DFT results

In2GaAl3N6 (space group No. 8), neutral Al vacancy (site 2 of 3), cell size N_atoms = 36 by DFT (LDA) → net spin magnetization integrated over the cell 3 μB, largest on-site spin moment 0.617 μB
β-Li3PO4, Mn substituting for Li (site 1 of 2), doped with 16.7% manganese by DFT (r2SCAN) → net spin magnetization integrated over the cell 4 μB
half-Heusler NbFeSb, neutral Nb vacancy, cell size N_atoms = 24 by DFT-PBE (remark: doubtful: the moment doesn't fit the electron count, so bands are partly filled on this k-mesh) → net spin magnetization integrated over the cell 1.123 μB, largest on-site spin moment 0.381 μB
Al3PAsSb (space group P3m1), neutral Sb vacancy, 24-atom cell by TPSS (remark: doubtful) → net spin magnetization integrated over the cell 1 μB
CoF2 (space group P42/mnm), Cu substituting for Co, 1 in 8 by DFT-PBE (remark: doubtful: the moment doesn't fit the electron count, so bands are partly filled on this k-mesh) → net spin magnetization integrated over the cell 2.492 μB, largest on-site spin moment 2.631 μB
AlGaN2 (space group P3m1), neutral H interstitial, 36-atom cell by DFT (r2SCAN) (remark: doubtful) → net spin magnetization integrated over the cell 1 μB
Sr2H2ClBr (space group No. 99), Se substituting for Cl, 1/4 substitution by PBE+D3(BJ) → net spin magnetization integrated over the cell 0.926 μB, largest on-site spin moment 0.514 μB
CdNiO2 (space group No. 166), neutral O vacancy, cell size N_atoms = 32 by DFT-PBE (remark: doubtful) → net spin magnetization integrated over the cell 0.412 μB, largest on-site spin moment 1.506 μB
Cd6Se5Te (space group P3m1), Ga substituting for Cd (site 3 of 6), 1 in 18 by DFT (LDA) (remark: doubtful: the moment doesn't fit the electron count, so bands are partly filled on this k-mesh) → net spin magnetization integrated over the cell 0.537 μB, largest on-site spin moment 0.149 μB
Hf2GeSiO8 (space group No. 82), Bi substituting for Hf (site 2 of 2), 1/4 substitution by LDA+U (remark: doubtful) → net spin magnetization integrated over the cell 0.002 μB, largest on-site spin moment 0.000 μB
monoclinic Ga2Se3, neutral Ga vacancy (site 1 of 2), cell size N_atoms = 30 by DFT-PBEsol (remark: doubtful: the moment doesn't fit the electron count, so bands are partly filled on this k-mesh) → net spin magnetization integrated over the cell 0.790 μB, largest on-site spin moment 0.090 μB
Al8As7Bi (space group Pmm2), neutral Al-on-As antisite (site 3 of 5), 32-atom cell by DFT-PBEsol (remark: doubtful: the moment doesn't fit the electron count, so bands are partly filled on this k-mesh) → net spin magnetization integrated over the cell 0.661 μB, largest on-site spin moment 0.056 μB
CdHgSTe (space group No. 156), vanadium substituting for Cd, ε_biaxial = +0.8%, strain plane (0001) in the ordered-cell basis, V doping level 25% by DFT (LDA) (remark: doubtful: the moment doesn't fit the electron count, so bands are partly filled on this k-mesh) → net spin magnetization integrated over the cell 2.488 μB, largest on-site spin moment 2.486 μB
Ru2GeSi (space group P21), Mn substituting for Ru (next to 3 Ge, 6 Ru and 4 Si), 1 in 16 by DFT (r2SCAN) (remark: doubtful: the moment doesn't fit the electron count, so bands are partly filled on this k-mesh) → net spin magnetization integrated over the cell 3.963 μB, largest on-site spin moment 3.301 μB
GeSi2O6 (space group No. 5), Bi substituting for Si, 1/8 substitution by SCAN → net spin magnetization integrated over the cell 1 μB, largest on-site spin moment 0.323 μB
YScSi2O7 (space group C2), Ga substituting for Si, 1 in 6 by DFT-PBE → net spin magnetization integrated over the cell 1 μB, largest on-site spin moment 0.315 μB